Q: What does PET-OMat-S (machine-learned potential) give for MoIr5 (space group Cmmm) (at 4 GPa)?
A: The average volume per atom is 14 Å^3/atom.

Task: estimate the r2SCAN result for ordered CuIn0.5Ga0.5Te2 (space group I-42m) (+0.5% biaxial strain in the (001) plane) (remark: without LO-TO splitting).
Answer: highest phonon wavenumber at q = 0 (without LO–TO splitting) 212 cm^-1

Task: estimate the PBEsol result for CdB2ZrS3O3 (space group P1).
Answer: E_form -1.6 eV atom⁻¹

Task: estimate the PBEsol result for VRuPt2 (space group P4/mmm).
Answer: magnetic moment 0.1 μ_B/atom

Q: What does r2SCAN give for spinel zinc indate?
A: The mass per unit volume is 6.708 g/cm³, the nearest-neighbor distance averaged over all atoms is 2.069 Å, the unit-cell parameter a is 8.925 Å and the avg. distance from In to its 6 NNs is 2.179 Å.

Task: estimate the r2SCAN-L result for LiZrIrNi (space group F-43m).
Answer: average volume per atom 15 Å^3/atom

Q: What does optB86b-vdW give for Rb2CP2 (space group C2/m)?
A: The average volume per atom is 32 Å^3/atom.

Task: estimate the BEEF-vdW result for ordered Mg0.75Cd0.25O (space group P-6m2).
Answer: average volume per atom 13 Å^3/atom

Q: What does PBEsol give for Na2ThSb2 (space group P-3m1)?
A: The average volume per atom is 31 Å^3/atom.

Task: estimate the r2SCAN+D3(BJ)-ATM result for CdBi2HfO6 (space group R3) (remark: doubtful).
Answer: directional harmonic mean hole mass ⟨1/mh*⟩⁻¹ 1.883 mₑ

Q: What does WC give for zinc-blende Sn0.5Ge0.5 (at 1.5 GPa)?
A: The average volume per atom is 28 Å^3/atom.

Q: What does GW (G0W0@HSE06) give for carbon (C) (space group Fd-3m) (+2.25% shear strain between [001] and [110])?
A: The theoretical bandgap energy is 5.9 eV.
Measurements on unstrained C (diamond, Fd-3m) find a band gap of 5.4 eV (0 K).